compound	symmetry	theory	result
CaRu2	Fd-3m	r²SCAN	theoretical density 7.49 g/cm3; E_hull (compound itself excluded from the hull) 99 meV per atom; cohesive energy 4.79 eV/atom; electronic density of states at the Fermi level N(E_F) 0.86 per eV per atom
KNaAg2Cl4	Cmmm	r²SCAN	theoretical density 3.74 g/cm3; E_hull (compound itself excluded from the hull) 29 meV per atom; cohesive energy 2.98 eV/atom
Ba2LaTaO6	C2/m	r²SCAN	theoretical density 7.08 g/cm3; E_hull (compound itself excluded from the hull) -31 meV per atom; cohesive energy 6.68 eV/atom
Na2SrPdBi4	P4/nmm	r²SCAN+rVV10	theoretical density 8.00 g/cm3; E_hull (compound itself excluded from the hull) 18 meV per atom; cohesive energy 2.87 eV/atom; electronic density of states at the Fermi level N(E_F) 0.47 per eV per atom
CsScO2	I-42d	r²SCAN+rVV10	theoretical density 4.28 g/cm3; E_hull (compound itself excluded from the hull) -4 meV per atom; cohesive energy 5.63 eV/atom
BaAuSnBi	Cmcm	r²SCAN	theoretical density 8.81 g/cm3; E_hull (compound itself excluded from the hull) 28 meV per atom; cohesive energy 3.42 eV/atom; electronic density of states at the Fermi level N(E_F) 0.41 per eV per atom
LuTcB4	Cmmm	r²SCAN	theoretical density 8.78 g/cm3; E_hull (compound itself excluded from the hull) 5 meV per atom; cohesive energy 6.56 eV/atom; electronic density of states at the Fermi level N(E_F) 0.30 per eV per atom
Cs2InAlCl6	Fm-3m	r²SCAN+rVV10	theoretical density 3.45 g/cm3; E_hull (compound itself excluded from the hull) 47 meV per atom; cohesive energy 3.51 eV/atom
1T-Nb2CS2	-	r²SCAN	theoretical density 5.23 g/cm3; E_hull (compound itself excluded from the hull) 35 meV per atom; cohesive energy 6.31 eV/atom; electronic density of states at the Fermi level N(E_F) 0.30 per eV per atom
PtBeZn	P6_3/mmc	r²SCAN	theoretical density 12.06 g/cm3; E_hull (compound itself excluded from the hull) 107 meV per atom; cohesive energy 4.13 eV/atom; electronic density of states at the Fermi level N(E_F) 0.29 per eV per atom
MgPdSn	Pnma	r²SCAN	theoretical density 7.05 g/cm3; E_hull (compound itself excluded from the hull) 31 meV per atom; cohesive energy 3.54 eV/atom; electronic density of states at the Fermi level N(E_F) 0.23 per eV per atom
RbMgPSe4	I222	r²SCAN+rVV10	theoretical density 3.51 g/cm3; E_hull (compound itself excluded from the hull) 43 meV per atom; cohesive energy 3.30 eV/atom